Simulation summary

Compound  Case  Method  Breaking Al-N bond distance at the TS [Å]  Imaginary frequency of the transition state (magnitude, rigid slab) [cm⁻¹]  Transition-state net Bader charge of the adsorbate [e]  Zero-point vibrational energy correction to the forward reaction barrier [eV]
reaction Al(Me-amd)I2* → AlI2* + Me-amd* on Al/Cu-terminated θ-CuAl2(101)  Me-amd: N,N'-dimethylacetamidinate  rev-vdW-DF2  2.69  110  -0.60  -0.03